{"formula": "amorphous SiO2 (OH/Si = 1/6, modeled as Si36O75H6)", "case": "one NH3 molecule, at one cell's bottleneck, in a ring of 11 Si and 11 O atoms, centred 2.04 Å from the nearest atom of the undisturbed glass, closest contact H to O 2.18 Å", "xc": "PBE0-D3(BJ) on r²SCAN+rVV10 geometries", "remark": "not checked against measurements; the glass is a bond-switching model; one of the path's saddles is unconfirmed, so the barrier may be too low; a lower path may be missing", "barrier to permeation (highest point of the easiest path through the glass, relative to the free gas) [eV]": -0.12, "barrier to diffusion (highest point of the easiest path through the glass, relative to the lowest site) [eV]": 0.71}
{"formula": "compacted amorphous SiO2", "case": "one Ne atom, at one cell's bottleneck, in a ring of 8 Si and 8 O atoms, centred 1.85 Å from the nearest atom of the undisturbed glass, closest contact Ne to O 2.28 Å", "xc": "PBE0-D3(BJ) on r²SCAN+rVV10 geometries", "remark": "not checked against measurements; the glass is a bond-switching model", "barrier to permeation (highest point of the easiest path through the glass, relative to the free gas) [eV]": 0.98, "barrier to diffusion (highest point of the easiest path through the glass, relative to the lowest site) [eV]": 1.06}
{"formula": "hydrogenated amorphous SiC with 42 atomic percent hydrogen (simulated as Si40C44H60)", "case": "one Kr atom", "xc": "rev-vdW-DF2 on r²SCAN+rVV10 geometries", "remark": "not checked against measurements; the glass is a bond-switching model", "barrier to permeation (highest point of the easiest path through the glass, relative to the free gas, median over 5 cells) [eV]": 2.77, "barrier to diffusion (highest point of the easiest path through the glass, relative to the lowest site, median over 5 cells) [eV]": 2.40}
{"formula": "borophosphosilicate glass with three B and two P to 14 Si (modelled as Si28B6P4O75)", "case": "one H2O molecule, at one cell's bottleneck, in a ring of 5 Si, 1 B, 1 P and 7 O atoms, centred 2.12 Å from the nearest atom of the undisturbed glass, closest contact H to O 1.91 Å", "xc": "rev-vdW-DF2 on r²SCAN+rVV10 geometries", "remark": "not checked against measurements; the glass is a bond-switching model; a lower path may be missing", "barrier to permeation (highest point of the easiest path through the glass, relative to the free gas) [eV]": 0.11, "barrier to diffusion (highest point of the easiest path through the glass, relative to the lowest site) [eV]": 0.67}
{"formula": "low-k organosilicate glass (SiCOH) with a 2:3 CH3:Si ratio (Si27C18O45H54 supercell)", "case": "one HF molecule", "xc": "r²SCAN+rVV10", "remark": "not checked against measurements; the glass is a bond-switching model; in some cells what the saddle joins is unconfirmed, or a lower path may be missing, or the top is approximate, as no saddle converged, or the gas only turns or shifts at the saddle, or one of the path's saddles is unconfirmed, so the barrier may be too low", "barrier to permeation (highest point of the easiest path through the glass, relative to the free gas, median over 5 cells) [eV]": -0.21, "barrier to permeation with zero-point energy (highest point of the easiest path through the glass, relative to the free gas, median over 5 cells) [eV]": -0.19, "barrier to diffusion (highest point of the easiest path through the glass, relative to the lowest site, median over 5 cells) [eV]": 0.36, "barrier to diffusion with zero-point energy (highest point of the easiest path through the glass, relative to the lowest site, median over 5 cells) [eV]": 0.32}
{"formula": "organosilica glass (SiCOH) with Si:CH3 = 3:1 (model composition Si30C10O55H30)", "case": "one Xe atom, at one cell's bottleneck, centred 1.5 Å from the nearest atom of the undisturbed glass, closest contact Xe to H 2.81 Å", "xc": "r²SCAN on r²SCAN+rVV10 geometries", "remark": "not checked against measurements; the glass is a bond-switching model", "barrier to permeation (highest point of the easiest path through the glass, relative to the free gas) [eV]": 1.38, "barrier to diffusion (highest point of the easiest path through the glass, relative to the lowest site) [eV]": 1.35}
{"formula": "a-Si4O5N2", "case": "one H2 molecule, at one cell's bottleneck, in a ring of 7 Si, 3 N and 4 O atoms, centred 2.16 Å from the nearest atom of the undisturbed glass, closest contact H to O 2.17 Å", "xc": "r²SCAN on r²SCAN+rVV10 geometries", "remark": "not checked against measurements; a learned potential made the glass; the top is approximate, as no saddle converged", "barrier to permeation (highest point of the easiest path through the glass, relative to the free gas) [eV]": 0.76, "barrier to diffusion (highest point of the easiest path through the glass, relative to the lowest site) [eV]": 0.78}
{"formula": "amorphous SiOCN containing 11 atomic percent hydrogen (modeled as Si40O40N18C10H14)", "case": "one Kr atom, at one cell's bottleneck, in a ring of 7 Si, 2 N and 5 O atoms, centred 1.83 Å from the nearest atom of the undisturbed glass, closest contact Kr to O 2.57 Å", "xc": "r²SCAN+rVV10", "remark": "not checked against measurements; the glass is a bond-switching model", "barrier to permeation (highest point of the easiest path through the glass, relative to the free gas) [eV]": 3.44, "barrier to diffusion (highest point of the easiest path through the glass, relative to the lowest site) [eV]": 3.79, "zero-point correction to the barrier to permeation [eV]": 0.02}
{"formula": "a-SiCN:H with 39 at.% H (modeled as Si36N22C28H54)", "case": "one Ne atom, at one cell's bottleneck, in a ring of 13 Si, 10 C and 3 N atoms, centred 2 Å from the nearest atom of the undisturbed glass, closest contact Ne to H 2.12 Å", "xc": "rev-vdW-DF2 on r²SCAN+rVV10 geometries", "remark": "not checked against measurements; the glass is a bond-switching model", "barrier to permeation (highest point of the easiest path through the glass, relative to the free gas) [eV]": 0.26, "barrier to diffusion (highest point of the easiest path through the glass, relative to the lowest site) [eV]": 0.35}
{"formula": "P2O5-SiO2 glass with an atomic ratio Si:P of 8:1 (model composition Si32P4O74)", "case": "one Kr atom, at one cell's bottleneck, in a ring of 9 Si and 9 O atoms, centred 1.37 Å from the nearest atom of the undisturbed glass, closest contact Kr to O 2.73 Å", "xc": "rev-vdW-DF2 on r²SCAN+rVV10 geometries", "remark": "not checked against measurements; the glass is a bond-switching model", "barrier to permeation (highest point of the easiest path through the glass, relative to the free gas) [eV]": 1.58, "barrier to diffusion (highest point of the easiest path through the glass, relative to the lowest site) [eV]": 1.88}